DFT results

compound & case & functional & remark & infrared intensity (per cell, field normal to the surface) [km/mol] \\
\hline
α-cristobalite SiO2(101) with 4.9 single silanols per nm² & band of the umbrella of CH3 bonded to Si (3 modes per cell) at the reacting site before the step O-SiMe3* + WF6 → O-WF5* + SiMe3F (earlier: SiMe3(NMe2) binds at O-H and loses NMe2 as HNMe2), 1.6 nm² cell & GGA-PBEsol & not checked against measurements & 21 \\